SiF3-Ge(GeH3)3 + H2O2 reaction in water (Si–Ge bond oxidation, cluster model of SiGe), 3 extra explicit H2O, [etchant] = 1 M, multistep oxidation pathway; ωB97M-V/SMD//B3LYP-D4 (remark: this method missed its lab check; ωB97M-V's barriers for Ge and SiGe are far above those from measured etch rates); gas-phase electronic term ΔE‡_gas of the Gibbs energy of activation at 25 °C -13.8 kJ mol⁻¹; solvation contribution to the Gibbs free energy of activation (implicit solvent, 25 °C) 22.0 kJ mol⁻¹; contribution of the zero-point energy change to the free energy of activation at 25 °C 1.5 kJ mol⁻¹; finite-temperature enthalpy correction to the Gibbs free energy barrier (without ZPVE) at 25 °C -2.7 kJ mol⁻¹; entropy term (-TΔS) of the free energy barrier at 25 °C 60.8 kJ mol⁻¹
oxygen vacancy with incorporated sulfur near the interface between amorphous HfO2 and the amorphous InGa3Zn2O8 beneath it, 0.2 Å deep in a-HfO2, measured from interface 1; HISS (remark: one site in one model; the glass itself may hold the carrier; the passivant doesn't stay bonded at the defect; the defect moves or rebonds away from this site; includes a wider rearrangement of the stack; an unsure charge correction; the same calculation in HSE06 missed its lab check); +6/+4 CTL referenced to the VBM of amorphous InGa3Zn2O8 3.22 eV